First-principles data

F⁻ attack on a SiH2(OH)-Ge(SiH3)3 cluster representing SiGe with Si–Ge bond rupture in aqueous medium, explicit solvation by 3 further H2O, 1 mol dm⁻³ etchant, by an associative mechanism by ωB97M-V/C-PCM//B3LYP-D4 (remark: this method missed its lab check; no saddle was found, so a constrained structure stands in for it; in ωB97M-V/SMD it lies below a neighboring minimum, so is no barrier from that side) => Gibbs energy of the second transition state relative to the separated reactants (Si-Ge breaks, 25 °C) 11.6 kJ/mol
Si–O scission by H2F3⁻(aq) at the Si(OH)2-O linkage of the ring cluster Si(OH)2O(SiH2O) representing strained SiO2, explicit solvation by 3 further H2O, 1 mol dm⁻³ etchant, by an associative mechanism by PBE0-D3(BJ)/SMD//B3LYP-D4 (remark: this method missed its lab check; in ωB97M-V/SMD it lies below a neighboring minimum, so is no barrier from that side) => Gibbs energy of the second transition state relative to the separated reactants (Si-O breaks and H transfer, 25 °C) -27.8 kJ/mol
aqueous-phase HF attack that cleaves the Hf–O bond of the Hf-silicate model cluster HfF3-OSi(OH)3, 3 additional explicit water molecules, 1 M etchant, pathway in which the metal first binds the incoming group by ωB97M-V/SMD//B3LYP-D4 (remark: this method missed its lab check; in ωB97M-V/SMD it lies below a neighboring minimum, so is no barrier from that side; includes the metal's uptake of water; the metal may hold too few waters; forms with a further bridge, which can be much lower, were left out) => Gibbs energy of the second transition state relative to the separated reactants (H transfer, 25 °C) -88.4 kJ/mol
the aqueous cleavage of the Si-Ge bond of SiH-Ge at a corner of a ten-atom cage cut from silicon and capped with H, as on a (111) face, with Si elsewhere (a cluster model of SiGe) by F⁻, 3 further explicit waters, etchant at 1 mol/L, associative path by r²SCAN-D4/SMD//B3LYP-D4 (remark: this method missed its lab check; no saddle was found, so a constrained structure stands in for it) => Gibbs energy of the second transition state relative to the separated reactants (Si-Ge breaks, 25 °C) 84.7 kJ/mol, Gibbs energy of the third transition state relative to the separated reactants (Si-O forms, 25 °C) 86.6 kJ/mol
the aqueous cleavage of the Ga-Sb bond of GaCl2(H2O)-SbH2 (a cluster model of GaSb) by acid hydrolysis with H3O⁺, 3 further explicit waters, etchant at 1 mol/L, hydrolysis by PBE0-D3(BJ)/SMD//B3LYP-D4 (remark: this method missed its lab check; the vibrations don't confirm a saddle; includes the metal's uptake of water; the metal may hold too few waters) => Gibbs energy of the second transition state relative to the separated reactants (Ga-Sb breaks, 25 °C) 62.1 kJ/mol
scission of the Si-N bond of Si(OH)3-NHSiF3 (a Si3N4 model cluster) by OH⁻ in aqueous solution, explicit solvation by 3 further H2O, 1 mol dm⁻³ etchant, by an associative mechanism by LC-ωPBE-D3(BJ)/SMD//B3LYP-D4 (remark: this method missed its lab check; no saddle was found, so a constrained structure stands in for it) => Gibbs energy of the second transition state relative to the separated reactants (Si-N breaks, 25 °C) 47.1 kJ/mol
hydrolytic Ge–N bond scission by H2O in aqueous solution (oxidised germanium nitride surface modelled as a GeF3-NHGe(OH)3 cluster), in neat water with 3 additional explicit waters, associative route by LC-ωPBE-D3(BJ)/SMD//B3LYP-D4 (remark: this method missed its lab check; in ωB97M-V/SMD it lies below a neighboring minimum, so is no barrier from that side) => Gibbs energy of the second transition state relative to the separated reactants (H transfer, 25 °C) -22.0 kJ/mol
the aqueous cleavage of the Si-O bond of Si(OH)F2-OSiH3 (a cluster model of SiO2) by HF, 2 further explicit waters, etchant at 1 mol/L, associative path by LC-ωPBE-D3(BJ)/SMD//B3LYP-D4 (remark: this method missed its lab check; in ωB97M-V/SMD it lies below a neighboring minimum, so is no barrier from that side) => Gibbs energy of the second transition state relative to the separated reactants (H transfer, 25 °C) 27.6 kJ/mol
the aqueous cleavage of the Si-O bond of Si(OH)3-OH by water (helped by HF), 3 further explicit waters, etchant at 1 mol/L, associative path by ωB97M-V/SMD//B3LYP-D4 (remark: this method missed its lab check; in ωB97M-V/SMD it lies below a neighboring minimum, so is no barrier from that side) => Gibbs energy of the second transition state relative to the separated reactants (H transfer, 25 °C) 77.5 kJ/mol, Gibbs energy of the third transition state relative to the separated reactants (H transfer, 25 °C) 77.0 kJ/mol, Gibbs energy of the fourth transition state relative to the separated reactants (Si-O breaks and H transfer, 25 °C) 61.9 kJ/mol
the aqueous cleavage of the In-O bond of InF2(H2O)-OIn(OH)2(H2O) (a cluster model of In2O3) by H2O2 (keeping its O-O bond), 3 further explicit waters, etchant at 1 mol/L, a path on which the metal first binds the new group by r²SCAN-D4/SMD//B3LYP-D4 (remark: this method missed its lab check; in ωB97M-V/SMD it lies below a neighboring minimum, so is no barrier from that side; includes the metal's uptake of water; the metal may hold too few waters; forms with a further bridge, which can be much lower, were left out) => Gibbs energy of the second transition state relative to the separated reactants (H transfer, 25 °C) -90.7 kJ/mol